First-principles data

| Formula | Case | Method | Remark | Grafting density σ with minimum energy per molecule (σ = 3.9, 4.55 or 5.47) [molecules/nm²] |
|---|---|---|---|---|
| bare WC(0001), ending in W | ordered monolayer of the carboxylic acid C13H26O2 (R-COOH → RCOO* + ½ H2, R = dodecyl) | optB88-vdW on rev-vdW-DF2 geometries | this kind of calculation missed its lab check; at one density or more, a carboxylate has bent over, and binds through its carbon too | 5.47 |